Calculated properties

crystal  space group  system  method  remark  result
silicon  -  divacancy (V(Si)–V(Si)), total magnetic moment 1 μB for q = +1 and 0 μB for q = 0  DD-r2SCAN  may be a broken-symmetry spin state  configuration-coordinate difference ΔQ between the q = +1 and q = 0 equilibrium geometries 1.50 amu^½ Å; ΔR_max between charge states +1 and 0 0.11 angstrom
beta-Si3N4  P63/m  Os on Si's site, net spin 1 μB at charge -1 and 0 μB at charge -2, in a metastable form at charge -2  HISS  one charge is never the lowest (negative U); a lower electronic state was found  configuration-coordinate difference ΔQ between the q = -1 and q = -2 equilibrium geometries 2.25 amu^½ Å; ΔR_max between charge states -1 and -2 0.13 angstrom
monoclinic hafnium oxide  P21/c, monoclinic  O-site P, 3-coordinate O site, mean O–Hf bond length 2.08 Å, spin-only moments 0 μB (charge +3) and 1 μB (charge +2), charge +3 in a higher-lying local minimum  HISS  it has rearranged away from the named sites; one charge is never the lowest (negative U)  configuration-coordinate difference ΔQ between the q = +3 and q = +2 equilibrium geometries 5.41 amu^½ Å; ΔR_max between charge states +3 and +2 0.63 angstrom
gallium nitride  -  N-site Ge, spin-polarized, total moment 0 μB at charge state +5 and 1 μB at charge state +4, not the lowest-energy structure but a metastable one at charge state +4  DD-r2SCAN  it has rearranged away from the named sites; the same atoms are lower as another defect; one charge is never the lowest (negative U); an unsure charge correction  configuration-coordinate difference ΔQ between the q = +5 and q = +4 equilibrium geometries 5.17 amu^½ Å; ΔR_max between charge states +5 and +4 0.41 angstrom